{"compound": "glassy InGaZnO4", "system": "O atom (of a hydroxyl; neighbours Ga at 1.89 Å (which has 4 O), Ga at 1.92 Å (4 O); H at 1.003 Å; 1.0 Å from the defect) at interstitial H (charge -1; as a hydroxyl; nearest metals Ga at 2.3 Å, In at 2.4 Å, Ga at 2.4 Å, Ga at 2.6 Å and In at 3.0 Å)", "method": "HSE06 ΔSCF on r²SCAN geometries", "remark": "a learned potential made the glass; metals trap two of the electrons, and in HSE06 such forms are almost never as stable as charge +1; includes a lasting rearrangement of the glass; without the cell's charged background, about 0.2 eV higher per unit of positive charge", "ΔBE(O 1s) relative to the O mean in the defect-free film [eV]": 1.64}